CaY4N4 in I4/m, O at infinite dilution by r²SCAN => E_sol(O_N) -6.81 eV, heat of solution of oxygen on the nitrogen sublattice at the solubility limit 0.13 eV, relaxation volume of O on the N site -1.9 Å3
TiWN2 in P63/mmc, O at infinite dilution by r²SCAN => E_sol(O_N) -1.68 eV, heat of solution of oxygen on the nitrogen sublattice at the solubility limit 1.85 eV, relaxation volume of O on the N site 0.5 Å3
Zr5TaN6 in C2/m, O at infinite dilution by r²SCAN => E_sol(O_N) -3.72 eV, heat of solution of oxygen on the nitrogen sublattice at the solubility limit 1.11 eV, relaxation volume of O on the N site 1.0 Å3